Simulation summary

r2SCAN run on Li3Sb in Fm-3m, -2.25% uniaxial strain along [111], other dimensions held (remark: doubtful) finished: shortest bond length from Sb to its first coordination sphere = 2.776 Å